First-principles data

HfTiP [P-62m, No. 189] | BEEF-vdW | enthalpy of formation: -1.1 eV per atom
ordered In0.6Ga0.4P0.4As0.6 [C2, No. 5] | r²SCAN | average As-site bond length (4 nearest neighbors): 2.550 Å